Computed values

Calculations on the reaction Si2Cl6(g) → Si2Cl5* + Cl* (dissociative adsorption) at two bonded surface atoms (bare Ge and bare Ge) on otherwise hydrogen-terminated Ge(110) surface (1.36 nm² cell) with r2SCAN+rVV10 yield a ΔE_ZPE of the intrinsic activation barrier (adsorbed state → TS) of 0.00 eV, a zero-point energy correction to the transition-state energy relative to the separated reactants of 0.01 eV, a zero-point vibrational contribution to ΔE_ads in the pre-reaction state of 0.01 eV and a change in zero-point energy from the separated reactants to the product of 0.03 eV.
With rev-vdW-DF2, we obtain for the band of the umbrella of CH3 bonded to N (mixed with the antisymmetric deformation of CH3 bonded to N; 6 modes per cell) at the reacting site after the step B-O-H* + Hf(NMe2)4 → B-O-Hf(NMe2)3* + HNMe2 (earlier: BCl3 binds at O-H and loses Cl as HCl, then H2O replaces the grafted group's Cl with OH, releasing HCl (twice)) on Q³ α-cristobalite SiO2(101) surface (4.9 SiOH nm⁻²) (1.6 nm² cell) (remark: such values missed their lab check in r2SCAN+rVV10; the product may have lower forms) an intensity-weighted average harmonic wavenumber of 1400 cm⁻¹.
With ωB97X-D3(BJ), we obtain for the gas-phase protolysis Rh(EtCp)(cod) + N2H4 → Rh(NH2NH)(cod) + EtCpH (EtCpH: 1-ethylcyclopentadiene, cod: 1,5-cyclooctadiene) a reacting Rh-C bond length in reactant 1 of 2.21 Å, a Mayer bond order of the reacting Rh-C bond in the first reactant of 1.80, a Rh Hirshfeld charge (first reactant) of 0.35 e, a H–N bond length (reacting bond, second reactant) of 1.02 Å and a Mayer bond index for the H-N bond that reacts in the second reactant of 0.99.
Calculations on vacancy-mediated migration of In in hafnium nitride HfN in Fm-3m (on N's site, paired with a vacancy of N, rich limits set by the pure elements or spontaneous vacancies, ignoring other compounds) with optB86b-vdW on r2SCAN geometries (remark: the same calculation in r2SCAN missed its lab check; diffusion in real samples may be far faster) yield an activation energy of diffusion with equilibrium vacancies, Hf-rich of 2.90 eV and an activation energy of diffusion with equilibrium vacancies, N-rich of 4.56 eV.
Calculations on a hydroxyl's O at an O vacancy holding two H (charge +2) in amorphous Ga-Zn mixed oxide with a molar Ga-to-Zn ratio of 1:5 with LAK ΔSCF on r2SCAN geometries (remark: a learned potential made the glass; some sites include a lasting rearrangement of the glass) yield an O 1s binding energy shift scatter (1σ, 7 sites) of 0.36 eV.
Calculations on the band of the umbrella of CH3 bonded to C (one mode per cell) at the reacting site after the step O-H* + Si(nPr)Cl3 → O-Si(nPr)Cl2* + HCl on hydroxylated α-Al2O3(0001), with 15.3 bridging OH per nm² (1.4 nm² cell) with rev-vdW-DF2 (remark: not checked against measurements; the product may have lower forms) yield an IR intensity per cell with the field normal to the surface of 0.1 km/mol.
Calculations on an orthorhombic (Pca2_1) Hf0.5Zr0.5O2(001) ferroelectric capacitor with Ti-terminated TiN(111) electrodes at zero bias (8 cation planes thick, ordered alloy, rock-salt TiN strained to fit the film, abrupt single-domain model, polarization counted from cubic fluorite, with 1/2 N added for each outermost cation at its top interface, polarized toward the top interface) with PBEsol on r2SCAN+rVV10 geometries (remark: not checked against measurements; a band edge is near the Fermi level in r2SCAN+rVV10, so carriers may spill into the film; electrons in the film probably pin an interface's barrier; the reference film became distorted at an interface) yield a ΔΦ_Bn (top interface, vs. stoichiometric interface) of -0.07 eV.
Calculations on the reaction N(g) → N(surface) on initially bare Ag(111), after adsorbing 10.4 N per nm² (0.86 nm² cell) with RPBE//r2SCAN+rVV10 (remark: r2SCAN+rVV10 missed its lab check; a rebuilt layer, which a real surface needn't reach) yield a mean energy change of the reaction on going from zero to this coverage of -2.04 eV.